First-principles data

Calculations on HfZrTaN3 (space group C2/c) with DFT (r2SCAN) (remark: doubtful: the cell and its end members may not have kept one structure) yield an alloy formation enthalpy from the Immm parent compounds Hf₂TaN₃ and Zr₂TaN₃ of -1.383 meV/atom.

With DFT (PBEsol), we obtain for monoclinic Hf₃ZrTa₂N₆ (space group C2) (remark: doubtful: the cell and its end members may not have kept one structure) an alloy formation enthalpy from the Immm parent compounds Hf₂TaN₃ and Zr₂TaN₃ of -1.953 meV/atom.